First-principles data

* TiVO4 (space group P21/m): MACE-MPA-0+D3(BJ) (machine-learned potential) G_VRH 15.04 GPa, Hill Young's modulus EH 41.78 GPa
* MgHfSi (space group P63/mmc): PET-MAD-S 1.6 (machine-learned potential) G_VRH 63.23 GPa, Hill Young's modulus EH 157.6 GPa, elastic stiffness coefficient c11 167.1 GPa, elastic stiffness coefficient c12 78.46 GPa, elastic stiffness coefficient c13 61.76 GPa, elastic stiffness coefficient c33 195.1 GPa
* Fe5Pd4Pt (space group P4/mmm): PET-OMat-S (machine-learned potential) G_VRH 77.61 GPa, Hill Young's modulus EH 198.3 GPa, elastic stiffness coefficient c11 277.9 GPa, elastic stiffness coefficient c12 34.93 GPa, elastic stiffness coefficient c13 119.0 GPa, elastic stiffness coefficient c33 243.2 GPa
* RuNi3Ge2Si2 (space group Pm): PET-OMat-S (machine-learned potential) G_VRH 73.64 GPa, Hill Young's modulus EH 192.0 GPa, Poisson's ratio (Voigt–Reuss–Hill average) 0.303, longitudinal wave velocity of the polycrystalline aggregate 5.902 km s⁻¹, transverse sound velocity vt of the polycrystalline aggregate 3.136 km s⁻¹, ΘD (elastic) 440.7 K